At the r²SCAN+rVV10 level, cadmium(II) telluride shows a calculated electronic band gap of 1.18 eV. As measured, it has a band gap of 1.45 eV (bulk).